Calculated properties

PET-OMat-S (machine-learned potential) predicts that monoclinic ordered Ta0.5Nb0.5C [C2/m] (uniaxial [001] strain of +1.6%, laterally clamped) has a ΔE vs. the undeformed cell of 4.488 meV atom⁻¹ and a uniaxial stress (+ tensile, − compressive) of 7.794 GPa.
DFT-r2SCAN gives WO3 [Pm-3m] (+2.4% uniaxial strain along [111]) a ΔE vs. the undeformed cell of 4.901 meV atom⁻¹ and a uniaxial stress (+ tensile, − compressive) of 4.947 GPa.
MACE-MPA-0 (machine-learned potential) predicts that tetragonal Cs2LaTa2O8 [P4/mmm] (+1.6% uniaxial deformation along [100]) has a ΔE vs. the undeformed cell of 2.174 meV atom⁻¹ and a uniaxial stress (+ tensile, − compressive) of 2.405 GPa.
DFT-PBEsol predicts that monoclinic Sc4In3YN8 [Pm] (+1.6% (001) biaxial strain) has a ΔE vs. the undeformed cell of 7.701 meV atom⁻¹, an average in-plane stress (σxx + σyy)/2 (tensile > 0) of 6.419 GPa and a mh* (harmonic average over directions) of 0.725 m_e.
PET-OMAD-S (machine-learned potential) gives ZnTe [F-43m] (+1.6% uniaxial strain along [001], other dimensions held) a ΔE vs. the undeformed cell of 1.579 meV atom⁻¹ and a uniaxial stress (+ tensile, − compressive) of 1.099 GPa.
MACE-MPA-0 (machine-learned potential) predicts that orthorhombic PrMnCo [Ima2] (+2.4% biaxial strain in (001), no Poisson relaxation) (remark: doubtful: it relaxed to a cell whose proportions differ from the given one's by over 8%) has a ΔE vs. the undeformed cell of 9.875 meV atom⁻¹ and an average in-plane stress (σxx + σyy)/2 (tensile > 0) of 3.470 GPa.
DFT-PBEsol gives tetragonal barium aluminum tantalate (Ba2AlTaO6) [P4/mmm] (+1% (100) biaxial strain) a ΔE vs. the undeformed cell of 2.281 meV atom⁻¹ and an average in-plane stress (σxx + σyy)/2 (tensile > 0) of 3.114 GPa.
SevenNet-0 (machine-learned potential) predicts that monoclinic Sr2ZrRuO6 [C2/m] (uniaxial [001] strain of -2.4%, laterally clamped) has a ΔE vs. the undeformed cell of 6.538 meV atom⁻¹ and a uniaxial stress (+ tensile, − compressive) of -6.589 GPa.
DFT-HSE06 predicts that rhombohedral manganese selenide (MnSe) [R-3m] (-2% (0001) biaxial strain) (remark: doubtful: it includes the strain energy of another functional's geometry) has a ΔE vs. the undeformed cell of 14.53 meV atom⁻¹.
DFT-PBEsol predicts that AgTaO3 [Pm-3m] (-1% biaxial strain in the (001) plane) has a ΔE vs. the undeformed cell of 4.370 meV atom⁻¹ and an average in-plane stress (σxx + σyy)/2 (tensile > 0) of -5.430 GPa.
PET-OMat-S (machine-learned potential) gives orthorhombic W2MoO9 [Cmmm] (-1.5% (010) biaxial strain) a ΔE vs. the undeformed cell of 9.996 meV atom⁻¹ and an average in-plane stress (σxx + σyy)/2 (tensile > 0) of -7.112 GPa.
SevenNet-0+D3(BJ) (machine-learned potential) gives rhombohedral octalithium plumbate (Li8PbO6) [R-3] (-0.8% uniaxial deformation along [0001]) a ΔE vs. the undeformed cell of 0.235 meV atom⁻¹ and a uniaxial stress (+ tensile, − compressive) of -1.020 GPa.
MACE-MPA-0 (machine-learned potential) predicts that monoclinic PtNi3Ge2Si2 [Pm] (+2% uniaxial deformation along [001]) has a ΔE vs. the undeformed cell of 1.834 meV atom⁻¹ and a uniaxial stress (+ tensile, − compressive) of 2.170 GPa.
PET-OMat-S (machine-learned potential) predicts that monoclinic CuCrHfSe4 [P2/m] (-2% uniaxial deformation along [001]) has a ΔE vs. the undeformed cell of 1.653 meV atom⁻¹ and a uniaxial stress (+ tensile, − compressive) of -1.293 GPa.
PET-MAD-S 1.6 (machine-learned potential) gives rhombohedral HfZr2V2N5 [R-3m] (+4.5% (11-20) biaxial strain) a ΔE vs. the undeformed cell of 56.45 meV atom⁻¹ and an average in-plane stress (σxx + σyy)/2 (tensile > 0) of 18.04 GPa.
PBE+D3(BJ) predicts that rhombohedral BiSbSe2Te [R3m] (+2.4% (0001) biaxial strain) has a ΔE vs. the undeformed cell of 7.606 meV atom⁻¹ and an average in-plane stress (σxx + σyy)/2 (tensile > 0) of 1.720 GPa.